{"compound": "ordered Na0.5Li0.5Ta0.5Nb0.5O3", "space_group": "R3, No. 146", "method": "PBE", "remark": "doubtful", "harmonic average of the effective mass of holes over crystal directions [m0]": 2.945}
{"compound": "ordered In0.5Ga0.5Se", "space_group": "P63mc, No. 186", "system": "2D sheet, thickness of 4 layers", "method": "GLLB-SC", "harmonic average of the effective mass of holes over crystal directions [m0]": 1.612}
{"compound": "LaY2TaO7", "space_group": "Cmcm, No. 63", "method": "PBEsol", "harmonic average of the effective mass of holes over crystal directions [m0]": 1.889}
{"compound": "ordered Sc0.5Ga0.25Al0.25N", "space_group": "Cm, No. 8", "method": "vdW-DF-cx", "harmonic average of the effective mass of holes over crystal directions [m0]": 0.426}
{"compound": "boron nitride (BN)", "space_group": "P-6m2, No. 187", "system": "2D sheet, thickness of 5 layers", "method": "LDA", "harmonic average of the effective mass of holes over crystal directions [m0]": 1.862}
{"compound": "3R-MoSSe", "space_group": "R3m", "system": "sheet, 2 layers", "method": "LDA", "harmonic average of the effective mass of holes over crystal directions [m0]": 0.966}
{"compound": "BaSrHf2O6", "space_group": "Cmmm", "method": "PBE", "harmonic average of the effective mass of holes over crystal directions [m0]": 1.264}
{"compound": "B3As2N", "space_group": "Cmc21, No. 36", "method": "PBEsol", "harmonic average of the effective mass of holes over crystal directions [m0]": 0.413, "VRH shear modulus G [GPa]": 169.8, "polycrystalline Young's modulus (Hill) [GPa]": 391.0, "highest zone-center phonon frequency of the computed cell [cm^-1]": 921.9, "mixing energy relative to BAs and BN in the P63mc structure [meV/atom]": 321.1, "Poisson's ratio from the Hill-averaged bulk and shear moduli": 0.151}
{"compound": "SnZrS4", "system": "2D sheet", "method": "PBEsol", "remark": "doubtful: the gap is so narrow that the bands may be inverted", "harmonic average of the effective mass of holes over crystal directions [m0]": 0.320}
{"compound": "SnSi5Ge6", "space_group": "Pm, No. 6", "method": "PBEsol", "remark": "doubtful: the gap is so narrow that the bands may be inverted", "harmonic average of the effective mass of holes over crystal directions [m0]": 0.123}
{"compound": "W2MoTe2S2Se2", "system": "2D sheet", "method": "revTPSS", "remark": "doubtful", "harmonic average of the effective mass of holes over crystal directions [m0]": 0.522}
{"compound": "ordered WS1.5Se0.5", "space_group": "Cm, No. 8", "system": "2D sheet, thickness of 2 layers", "method": "PBE", "harmonic average of the effective mass of holes over crystal directions [m0]": 0.978}
{"compound": "ordered Zn0.5Cd0.5SnO3", "space_group": "Cm, No. 8", "method": "PBE", "remark": "doubtful", "harmonic average of the effective mass of holes over crystal directions [m0]": 2.200}
{"compound": "Al5Sb2PAs2", "space_group": "Cm", "method": "PBEsol", "harmonic average of the effective mass of holes over crystal directions [m0]": 0.342, "mixing energy relative to Al5P3As2 and Al5Sb3As2 in the Imm2 structure [meV/atom]": 19.55}
{"compound": "ordered Sn0.5Si0.5O2", "space_group": "C2221, No. 20", "method": "PBE", "harmonic average of the effective mass of holes over crystal directions [m0]": 4.204, "VRH shear modulus G [GPa]": 17.37, "polycrystalline Young's modulus (Hill) [GPa]": 36.13, "highest zone-center phonon frequency of the computed cell [cm^-1]": 1022, "Poisson's ratio from the Hill-averaged bulk and shear moduli": 0.040, "longitudinal sound velocity v_l (polycrystalline) [km s⁻¹]": 3.298}
{"compound": "CdHg3I3Br5", "space_group": "Pmm2", "method": "LDA", "remark": "doubtful", "harmonic average of the effective mass of holes over crystal directions [m0]": 0.553}
{"compound": "Cu4OSe", "space_group": "P-43m, No. 215", "method": "PBE", "harmonic average of the effective mass of holes over crystal directions [m0]": 0.455}
{"compound": "Ca3AsPO8", "space_group": "R3m, No. 160", "method": "PBEsol+D3(BJ)", "remark": "doubtful", "harmonic average of the effective mass of holes over crystal directions [m0]": 2.012}
{"compound": "ordered Sn0.25Ge0.5Si0.25O2", "space_group": "Pm, No. 6", "method": "PBE", "harmonic average of the effective mass of holes over crystal directions [m0]": 1.421, "VRH shear modulus G [GPa]": 121.5, "polycrystalline Young's modulus (Hill) [GPa]": 305.8, "highest zone-center phonon frequency of the computed cell [cm^-1]": 813.9, "Poisson's ratio from the Hill-averaged bulk and shear moduli": 0.258, "longitudinal sound velocity v_l (polycrystalline) [km s⁻¹]": 7.998}
{"compound": "PbHgSe2", "space_group": "R3m, No. 160", "method": "PBEsol+D3", "harmonic average of the effective mass of holes over crystal directions [m0]": 0.981}
{"compound": "Sn4Ge8Se3STe8", "space_group": "P3m1", "method": "PBE", "harmonic average of the effective mass of holes over crystal directions [m0]": 0.147, "mixing energy relative to SnGe2SeTe2 and SnGe2STe2 in the P3m1 structure [meV/atom]": 0.128}
{"compound": "ordered ZnSi0.75Ge0.25N2", "space_group": "P1, No. 1", "method": "PBE+D3(BJ)", "harmonic average of the effective mass of holes over crystal directions [m0]": 1.600}
{"compound": "ordered Si0.5Ge0.5C2N4", "space_group": "P-43m, No. 215", "method": "WC", "remark": "doubtful", "harmonic average of the effective mass of holes over crystal directions [m0]": 1.058}
{"compound": "Cs2SnCl6", "space_group": "I4/mmm", "method": "r2SCAN+rVV10", "remark": "doubtful", "harmonic average of the effective mass of holes over crystal directions [m0]": 1.758}